crystal & space group & functional & result \\
\hline
Sr$_{2}$CaAu$_{4}$Ga$_{3}$ & #115 & r²SCAN & average QTAIM charge of Sr 1.43 e; average QTAIM charge of Ca 1.34 e; average QTAIM charge of Au -1.16 e; average QTAIM charge of Ga 0.14 e \\
ordered Ge$_{0.0625}$Si$_{0.9375}$ & #2 & r²SCAN & electron density-of-states effective mass 1.1 m₀; effective DOS N$_{c}$ (T = 300 K) 2.9e+19 cm^-3; energy difference between the first and second conduction bands 0.06 eV; hole effective mass 0.32 m₀; valence-band density-of-states effective mass 1.1 m₀; effective valence band density of states (300 K) 2.9e+19 cm^-3 \\
FeNiRh6 & P4/mmm & r²SCAN & mean Fe Bader volume 9.8 Å3; mean Ni Bader volume 10.3 Å3; mean Rh Bader volume 14.4 Å3 \\
La$_{3}$Pd$_{2}$Pt & #65 & r²SCAN & density of electronic states at ε$_{F}$ 0.76 per eV per atom \\